DFT results

amorphous In-Ga-Zn oxide (In:Ga:Zn = 4:2:3), Zn atom (bonded to 4 O; 2.64 Å from the defect) at an O vacancy holding one H (charge +1; as H on metal; the missing O was bonded to 3 In; nearest metals In at 2.0 Å, In at 2.5 Å, Zn at 2.8 Å, In at 2.9 Å and In at 3.3 Å) / r2SCAN (remark: not checked against measurements; a learned potential made the glass; without the cell's charged background, about 0.2 eV higher per unit of positive charge; with the core hole its sign may differ) / initial-state Zn 1s binding-energy shift (relative to its element's mean in the defect-free film) 0.40 eV / initial-state Zn 1s binding-energy shift (relative to the same atom without the defect) 0.14 eV
amorphous In-Ga-Zn oxide (In:Ga:Zn = 5:1:6), Zn atom (bonded to 4 O; 2.48 Å from the defect) at interstitial H (charge +1; as a hydroxyl; nearest metals Zn at 2.4 Å, Zn at 2.5 Å, In at 2.5 Å, Zn at 2.5 Å and Ga at 2.6 Å) / r2SCAN (remark: not checked against measurements; a learned potential made the glass; without the cell's charged background, about 0.2 eV higher per unit of positive charge; with the core hole its sign may differ) / initial-state Zn 1s binding-energy shift (relative to its element's mean in the defect-free film) 0.13 eV / initial-state Zn 1s binding-energy shift (relative to the same atom without the defect) 0.36 eV
amorphous Ga-Zn oxide (Ga:Zn = 1:2), Zn atom (bonded to 4 O; 3.46 Å from the defect) at an O vacancy (charge 0; the missing O was bonded to 1 Ga and 3 Zn; nearest metals Zn at 1.5 Å, Ga at 1.7 Å, Zn at 2.0 Å, Zn at 3.1 Å and Zn at 3.2 Å) / r2SCAN (remark: not checked against measurements; a learned potential made the glass; with the core hole its sign may differ) / initial-state Zn 1s binding-energy shift (relative to its element's mean in the defect-free film) -0.46 eV / initial-state Zn 1s binding-energy shift (relative to the same atom without the defect) -0.32 eV
amorphous In-Zn oxide (In:Zn = 1:2), Zn atom (bonded to 4 O; 3.26 Å from the defect) at an O vacancy holding one H (charge +1; as H on metal; the missing O was bonded to 2 In and 2 Zn; nearest metals Zn at 2.0 Å, Zn at 2.1 Å, In at 2.1 Å, In at 2.4 Å and Zn at 3.4 Å) / r2SCAN (remark: not checked against measurements; a learned potential made the glass; without the cell's charged background, about 0.2 eV higher per unit of positive charge; with the core hole its sign may differ) / initial-state Zn 1s binding-energy shift (relative to its element's mean in the defect-free film) -0.26 eV / initial-state Zn 1s binding-energy shift (relative to the same atom without the defect) 0.15 eV
amorphous InGaZnO$_4$ cooled from the melt at 270 K/ps, Zn atom (bonded to 3 O; to 4 O without the defect; 2.52 Å from the defect) at an O vacancy holding two H (charge +2; as one H on metal and a hydroxyl; the missing O was bonded to 1 In, 1 Ga and 2 Zn; nearest metals Ga at 1.8 Å, In at 2.1 Å, Zn at 2.4 Å, Zn at 2.5 Å and In at 3.5 Å) / r2SCAN (remark: not checked against measurements; a learned potential made the glass; without the cell's charged background, about 0.2 eV higher per unit of positive charge; with the core hole its sign may differ) / initial-state Zn 1s binding-energy shift (relative to its element's mean in the defect-free film) 0.92 eV / initial-state Zn 1s binding-energy shift (relative to the same atom without the defect) 0.59 eV
amorphous 3:1:1 indium-gallium-zinc oxide, Zn atom (bonded to 5 O; 3.04 Å from the defect) at an O vacancy (charge +2; the missing O was bonded to 2 In and 2 Zn; nearest metals In at 2.2 Å, In at 2.3 Å, Zn at 2.4 Å, Zn at 2.8 Å and Zn at 3.0 Å) / r2SCAN (remark: not checked against measurements; a learned potential made the glass; without the cell's charged background, about 0.2 eV higher per unit of positive charge; with the core hole its sign may differ) / initial-state Zn 1s binding-energy shift (relative to its element's mean in the defect-free film) 0.46 eV / initial-state Zn 1s binding-energy shift (relative to the same atom without the defect) 0.32 eV
amorphous 5:1:3 indium-gallium-zinc oxide, Zn atom (bonded to 4 O; 3.96 Å from the defect) at an O vacancy holding one H (charge -1; as H on metal; the missing O was bonded to 2 In, 1 Ga and 1 Zn; nearest metals In at 1.8 Å, In at 1.9 Å, In at 2.7 Å, In at 3.3 Å and Ga at 3.6 Å) / r2SCAN (remark: not checked against measurements; a learned potential made the glass; it may ionize in a larger cell; metals trap two of the electrons, and in HSE06 such forms are almost never as stable as charge +1; without the cell's charged background, about 0.2 eV higher per unit of positive charge; with the core hole its sign may differ) / initial-state Zn 1s binding-energy shift (relative to its element's mean in the defect-free film) 0.00 eV / initial-state Zn 1s binding-energy shift (relative to the same atom without the defect) -0.22 eV
amorphous 1:1:4 indium-gallium-zinc oxide, Zn atom (bonded to 4 O; 3.73 Å from the defect) at an O vacancy holding one H (charge -1; as H on metal; the missing O was bonded to 4 Zn; nearest metals Zn at 1.5 Å, Zn at 1.7 Å, In at 2.1 Å, Zn at 2.7 Å and Zn at 3.3 Å) / r2SCAN (remark: not checked against measurements; a learned potential made the glass; it may ionize in a larger cell; metals trap two of the electrons, and in HSE06 such forms are almost never as stable as charge +1; without the cell's charged background, about 0.2 eV higher per unit of positive charge; with the core hole its sign may differ) / initial-state Zn 1s binding-energy shift (relative to its element's mean in the defect-free film) -0.08 eV / initial-state Zn 1s binding-energy shift (relative to the same atom without the defect) 0.12 eV